r2SCAN's bands fitted to HSE06's (without spin-orbit coupling) predicts that Lu3Au3Sb4 in I-43d, No. 220 (temperature: 600, bands: hse06, doping: 19) has an E_g (HSE06) of the input bands (negative values indicate overlap) of 1.00 eV.